Simulation summary

| Crystal | Symmetry | Case | Method | Result |
|---|---|---|---|---|
| FeSi2 | P4/mmm | - | DFT (PBEsol) | lowest ω_opt(Γ) (< 0 if imaginary) 228.5 1/cm |
| Sc2InC | R3m | - | DFT (PBEsol) | lowest ω_opt(Γ) (< 0 if imaginary) 72.59 1/cm |
| CaRu3B2 | P6/mmm | - | DFT (PBEsol) | lowest ω_opt(Γ) (< 0 if imaginary) -111.2 1/cm |
| Mg3Y6Cu2Ni | Cmmm | +1% biaxial strain in the (010) plane, other dimensions held | DFT (r2SCAN) | lowest ω_opt(Γ) (< 0 if imaginary) 61.12 1/cm |
| KNaCdSiS2Se2 | P1 | - | PET-MAD-S 1.6 (machine-learned potential) | lowest ω_opt(Γ) (< 0 if imaginary) 54.63 1/cm |
| MoAl | Fd-3m | - | DFT (PBEsol) | lowest ω_opt(Γ) (< 0 if imaginary) 191.2 1/cm; electronic mean free path ℓ at 300 K 11.48 nm |
| Sc4InB2S | P-6m2 | - | PET-MAD-S 1.6 (machine-learned potential) | lowest ω_opt(Γ) (< 0 if imaginary) 45.65 1/cm |
| Ca3NAs | P6_3/mmc | - | PET-MAD-S 1.6 (machine-learned potential) | lowest ω_opt(Γ) (< 0 if imaginary) 28.14 1/cm |